At the rev-vdW-DF2 level, the dissociation of adsorbed CH₂CH₂CHC into adsorbed CHCH₂CHC and H on Ru(0001) shows a d_TS(C-H), breaking bond of 1.56 angstrom, a ν‡ (magnitude of the imaginary frequency, fixed slab) of 818 cm⁻¹, a q_Bader(ads) at the TS of -0.77 e and a zero-point energy correction to the forward activation energy of -0.12 eV.